DFT results

## ZrFe4SiGe [Cmmm]
HISS results
remark: doubtful
enthalpy of mixing ΔH_mix from the P42/mnm end members ZrFe₄Si₂ and ZrFe₄Ge₂: 2.151 meV atom⁻¹